Calculated properties

interstitial hydrogen near the GeO$_{2}$/Ge(111) heterointerface, distance to interface 1 = 2.2 Å, in a-GeO$_{2}$, CN(O) = 1 at q = +1, CN(O) = 1 at q = -1 | HSE06 (remark: one site in one model; one charge is only metastable; the H stays a proton, with its electrons on the stack's own atoms; this method missed its lab check) | (+1/0) charge transition level above the Ge VBM 0.78 eV | separation of the Ge conduction-band bottom from the +1/0 charge-state transition level, E$_{CBM}$ − ε -0.11 eV | thermodynamic charge-state transition energy (+1/0) measured from the valence band top of amorphous GeO$_{2}$ 4.14 eV | conduction band minimum of amorphous GeO$_{2}$ minus the (+1/0) charge transition level 1.04 eV
missing Ge atom close to the HfO$_{2}$/Ge(001) heterointerface, interface 1: upper (001) face of Ge next to HfO$_{2}$, distance into Ge: 4.7 Å, site coordination: 4 Ge | HISS (remark: one site in one model; one charge is only metastable; the same calculation in HSE06 missed its lab check) | (+2/+1) charge transition level above the Ge VBM -0.19 eV
missing Ge atom close to the Al$_{2}$O$_{3}$/Ge(001) heterointerface, interface 1: upper (001) face of Ge next to Al$_{2}$O$_{3}$, distance into Ge: 3.3 Å, site coordination: 4 Ge | TASK (remark: one site in one model; not converged with the cell's size; the same calculation in HSE06 missed its lab check) | (-2/-3) charge transition level above the Ge VBM 0.69 eV
N incorporated in place of trivalent Ge (bonded to three Ge) near the interface of the SiO$_{2}$/Ge(001) stack, depth in Ge = 1.0 Å, relative to interface 2 | TASK (remark: one site in one model; one charge is only metastable; the same calculation in HSE06 missed its lab check) | (-1/-2) charge transition level above the Ge VBM 0.85 eV